Computed values

Na₂SO₄ (space group Cmcm, #63) by r2SCAN meta-GGA → elastic modulus c44 27.1 GPa, elastic modulus c55 29.6 GPa, elastic modulus c66 15.6 GPa
TlCrTe₂ (space group P3̄m1, #164) by r2SCAN+rVV10 → bulk modulus B0 44 GPa
VWAl (space group Cmcm, #63) by r2SCAN meta-GGA → V 3d PDOS at EF (states/eV/V atom) 0.56, W 5d PDOS at EF (states/eV/W atom) 0.32, Al 3p PDOS at EF (states/eV/Al atom) 0.087
RbMg₄Tl₅ (space group P4/mmm, #123) by r2SCAN meta-GGA → density of states at the Fermi level 0.34 per eV per atom